Simulation summary

The (110) surface of Y2ZnAl [P4/mmm] (7.5 Å film) was studied in r²SCAN, where its surface energy equals 1.18 J/m2.
Within PET-OMat-S (machine-learned potential), the (010) surface of Pd4Au5 [Immm] (8.5 Å film) is found to have a surface energy of 1.36 J/m2.